Calculated properties

crystal	case	method	remark	result
bare TiN(100)	reaction Mo(C6H6)2 → C12H11Mo* + H* (by C-H scission, with the H going to the surface's N), 1.16 nm² cell	r2SCAN+rVV10	-	newly formed H-N bond length in the product 1.05 Å
amorphous Si3N4 with 4.3 NH2 and 4.3 NH per nm²	reaction nPrCOOH → C4H7O2* + H* (by O-H scission, opening one of the surface's Si-N bonds; nPrCOOH = butanoic acid), 1.16 nm² cell	r2SCAN+rVV10	its edge-sharing tetrahedra may be unusually reactive; one patch of a glass that a learned potential made; the slab has a lower form	newly formed H-N bond length in the product 1.01 Å; newly formed O-Si bond length in the product 1.70 Å